| compound | symmetry | case | method | remark | result |
|---|---|---|---|---|---|
| antipolar o-Hf<sub>0.5</sub>Zr<sub>0.5</sub>O<sub>2</sub> (Pbca) with 3.12% Sr cation substitution compensated by 1.56% vacancies on the O sublattice | - | clamped to the polar phase's (111) plane at -2% biaxial strain, in its own lowest orientation, one quasi-random Zr16Hf15SrO63 cell | HSE06 on r2SCAN+rVV10 geometries | not checked against measurements | computed band gap E<sub>g</sub> (counting any defect levels) 5.65 eV |
| β-Si3N4(10-10) with 4.5 NH2 and 4.5 NH per nm² | - | band of the wag of NH2 bonded to Si (the higher in wavenumber of 2 such; one mode per cell) at the reacting site after the step N-H* + HfCl4 → N-HfCl3* + HCl, 1.3 nm² cell | r2SCAN+rVV10 | the product may have lower forms | fraction of the band's vibrational character from the assigned motion 64 % |
| non-crystalline TiSi<sub>2</sub>O<sub>6</sub> | - | one Ne atom, at one cell's lowest site, centred 2.75 Å from the nearest atom of the undisturbed glass, closest contact Ne to O 2.86 Å, at rest | r2SCAN+rVV10 | a learned potential made the glass; bonds of the glass change; counted from a lower form of the glass | Bader charge on Ne -0.02 e; max. atomic displ. (host atoms) 0.73 Å; deformation energy of the glass 0.00 eV |
| MoSi<sub>2</sub> | P6<sub>2</sub>22, hexagonal | C40 structure, in shear on (0001) along [01-10], other stresses relaxed | DFT-r2SCAN | treated as a metal, though r2SCAN gives it a small gap | E<sub>strain</sub> at shear strain γ = 1.4% 1.3 meV per atom; E<sub>strain</sub> at shear strain γ = 3.5% 8.0 meV per atom; E<sub>strain</sub> at shear strain γ = 7% 31.7 meV per atom; E<sub>strain</sub> at shear strain γ = 10.5% 70.5 meV per atom; E<sub>strain</sub> at shear strain γ = 14% 123.5 meV per atom; E<sub>strain</sub> at shear strain γ = 17.5% 189.0 meV per atom |
| commensurately grown Si<sub>0.5</sub>Ge<sub>0.5</sub> on the (001) surface of silicon | - | Ge atom (bonded to 2 Si at 2.39 to 2.62 Å and 2 Ge at 2.45 to 2.51 Å; 3.5 Å from the defect's centre; 2.4 Å into the Si0.5Ge0.5 from the interface) at a Ge vacancy (charge -2; 4.9 Å into the Si0.5Ge0.5 from the interface) in a stack | PBEsol ΔSCF on HSE06 geometries | atoms' shifts narrowly missed their lab check; one small model of the interface | ΔE<sub>B</sub>(Ge 2p) with respect to the mean E<sub>B</sub> inside the Si<sub>0.5</sub>Ge<sub>0.5</sub> without the defect -0.71 eV; germanium 2p chemical shift excluding final-state screening, referred to the average photoemission line inside the Si<sub>0.5</sub>Ge<sub>0.5</sub> without the defect -0.59 eV; final-state shift ΔE<sub>fin</sub>(Ge 2p) relative to the defect-free Si<sub>0.5</sub>Ge<sub>0.5</sub> interior mean -0.12 eV |
| layered hexagonal (held flat) AlN with In on 8.33% of the cation sites and Y on 8.33% of the cation sites | - | stress-free, one quasi-random Al40In4Y4N48 cell | r2SCAN+rVV10 | not checked against measurements | total energy difference with respect to the wurtzite phase 263.4 meV per formula unit |
| α-cristobalite SiO2(101) with 4.9 single silanols per nm² | - | band of the Si-O stretch of OH bonded to Hf and Si (one mode per cell) at the reacting site after the step O-Hf(NEtMe)(OH)2* + H2O → O-Hf(OH)3* + HNEtMe (earlier: Hf(NEtMe)4 binds at O-H and loses NEtMe as HNEtMe, then H2O replaces the grafted group's NEtMe with OH, releasing HNEtMe (twice)), 1.6 nm² cell | rev-vdW-DF2 | such values missed their lab check in r2SCAN+rVV10; the product may have lower forms | harmonic vibrational frequency 819 cm^-1 |
| reaction SiH3N(CH3)2* → N(CH3)2* + SiH3* on Ru/Si-terminated CsCl-type RuSi(110) precovered with 12.3 F per nm² | - | 0.97 nm² cell | harmonic transition-state theory on r2SCAN+rVV10//rev-vdW-DF2 | the same calculation in rev-vdW-DF2 missed its lab check on clean surfaces' barriers; the layer has a lower arrangement that the search missed; the surface itself rearranges; counts from the reactant's rearranged layer; the top may be too high, as its layer is in a higher form than the reactant's; may include a further rebuilding of the surface; only an estimate, as no saddle converged; may be too fast, as any rise to the separated fragments isn't counted | log10 of the probability of reaction per impinging gas molecule at 300 °C, provided the layer does not block it -50.6 |
| HfZrO<sub>4</sub> | Pc, monoclinic | yttrium–nitrogen complex (Y<sub>Zr</sub>–N<sub>O</sub>), an ordered alloy, in its lowest form at each charge | DFT-HSE06 | not checked against measurements | E<sub>f</sub>(strained) − E<sub>f</sub>(unstrained) for q = +2 at E<sub>F</sub> = E<sub>VBM</sub>, hydrostatic ΔV/V<sub>0</sub> = -1.5% 236 meV; E<sub>f</sub>(strained) − E<sub>f</sub>(unstrained) for q = +2 at E<sub>F</sub> = E<sub>VBM</sub>, hydrostatic ΔV/V<sub>0</sub> = +1.5% -240 meV; strain-induced shift in formation energy under -2% in-plane biaxial strain on (001), q = +2, E<sub>F</sub> = E<sub>VBM</sub> 482 meV; strain-induced shift in formation energy under +2% in-plane biaxial strain on (001), q = +2, E<sub>F</sub> = E<sub>VBM</sub> -504 meV; ΔE<sub>f</sub> (q = +2, E<sub>F</sub> = E<sub>VBM</sub>) at -1% strain under uniaxial stress along [100] 51 meV; ΔE<sub>f</sub> (q = +2, E<sub>F</sub> = E<sub>VBM</sub>) at +1% strain under uniaxial stress along [100] -51 meV |
| amorphous In-Ga-Zn oxide (In:Ga:Zn = 10:1:1) | - | Ga atom (bonded to 4 O; 3.73 Å from the defect) at interstitial H (charge -1; as H on metal; nearest metals In at 1.8 Å, Ga at 2.3 Å, In at 2.9 Å, In at 2.9 Å and In at 3.7 Å) | HSE06 on r2SCAN geometries | such values missed their lab check; a learned potential made the glass; usually not the lowest form at this charge | NQCC C_Q for Ga-71 16.8 MHz |
| bare h-La<sub>2</sub>O<sub>3</sub>(0001) | - | surface O atom (bonded to 4 La; 0.8 Å below the adsorbate-free surface's top heavy atom) beside intact adsorbed HfCl4, coverage 0.83 per nm² | HSE06 ΔSCF on r2SCAN+rVV10 geometries | its lab check passed, but had no case like this; the substrate's O line converged slowly; a little less sure, as it converged slowly | O 1s BE shift from the substrate signal -0.05 eV |
| amorphous In-Ga-Zn oxide (In:Ga:Zn = 1:3:6) | - | Ga atom (bonded to 4 O; 2.83 Å from the defect) at an O vacancy (charge 0; the missing O was bonded to 1 Ga and 2 Zn; nearest metals Zn at 1.3 Å, Ga at 1.6 Å, Ga at 2.8 Å, Zn at 2.9 Å and Zn at 3.4 Å) | LAK on r2SCAN geometries | such values missed their lab check; a learned potential made the glass | NQCC C_Q for Ga-71 11.2 MHz |
| amorphous In2O3 | - | O atom (neighbours In at 2.06 Å (which has 5 O), In at 2.12 Å (6 O), In at 2.35 Å (6 O)), defect-free, quenched sample 5, 1 eV broadening, energy scale calibrated to ZnO's measured peak | r2SCAN with a full core hole | such values missed their lab check; a learned potential made the glass | onset energy of the oxygen K-edge NEXAFS spectrum at the 0.25 Mb level 530.57 eV; intensity-weighted mean energy of the O K-edge absorption (528–548 eV) 538.37 eV; O K-edge XANES peak energy (peak 1 of 3) 532.2 eV; O K-edge absorption peak energy (2nd of 3 peaks) 535.8 eV; energy position of peak 3 of 3 in the O K-edge absorption spectrum 539.0 eV |
| Ga-Zn-O in the amorphous phase (Ga:Zn at. ratio 1:2) | - | O atom (bonded to 2 Ga and 2 Zn; 2.79 Å from the defect) at an O vacancy holding one H (charge +1; as H on metal; the missing O was bonded to 1 Ga and 2 Zn; nearest metals Ga at 1.7 Å, Zn at 2.0 Å, Zn at 2.1 Å, Ga at 3.0 Å and Zn at 3.4 Å) | LAK on r2SCAN geometries | such values missed their lab check; a learned potential made the glass | ¹⁷O C_Q 2.35 MHz |
| β-phase Ga<sub>2</sub>O<sub>3</sub> (C2/m) doped on Ga sites to Ti/(Ti + Ga) = 1.67 at.% (6.3×10²⁰ Ti atoms/cm³) | - | periodic array of neutral dopants, site beside 6 O, at the undoped r2SCAN lattice, no spin-orbit coupling | LAK on r2SCAN geometries | the same calculation in HSE06 missed its lab check; dopant states pin the Fermi level, so the carrier count is an estimate | rigid-band blue shift of the absorption edge of the undoped host at the same electron density 0.166 eV; optical mass for the same number of electrons added to the frozen bands of the undoped host 0.291 mₑ; ħω_p (unscreened, undoped host in the RBA, equal electron density) 0.459 eV |
| CH2CH(CH2)O adsorbed on Ir(100) | - | - | rev-vdW-DF2 | - | net QTAIM charge on the adsorbate -0.60 e; adsorption-induced work function shift Δφ for a surface area of 1.19 nm² per adsorbate -0.56 eV; highest harmonic wavenumber of the adsorbate 3004 cm^-1 |